{"compound": "PbHgZnTe₃", "space_group": "I4mm", "system": "external pressure of 1 GPa", "method": "HSE06", "DOS near E_F (about ±0.2 eV) [states/eV per atom]": 0.375}
{"compound": "TaMoAuAl5", "space_group": "Pmm2", "system": "+1% biaxial strain in the (100) plane, other dimensions held", "method": "r2SCAN+SOC", "DOS near E_F (about ±0.2 eV) [states/eV per atom]": 0.279}